DFT results

TaNbSi [P3m1, trigonal] by DFT (PBE) -> lattice constant a 3.355 Å, lattice constant c 5.458 Å, density 9.425 g/cm³, mean distance to the nearest neighbour 2.558 Å, shortest distance between two atoms 2.553 Å
tetragonal tungsten silicide, Ge_Si center, on 1 of 18 sublattice sites by DFT (PBE) -> lattice constant a 3.235 Å, lattice constant c 7.884 Å, mean distance from the doped site to its 10 nearest neighbours 2.659 Å, change in volume per atom 0.697 %
Ca2NiH4 [Cmmm] by DFT (PBEsol) -> lattice constant a 6.845 Å, lattice constant b 7.007 Å, lattice constant c 6.969 Å
anti-Th3P4-type La4Bi3, Mg_Bi center, x_Mg = 16.7% by DFT (PBE) -> lattice constant a 9.892 Å, mean distance from the doped site to its 8 nearest neighbours 3.489 Å, change in volume per atom 0.156 %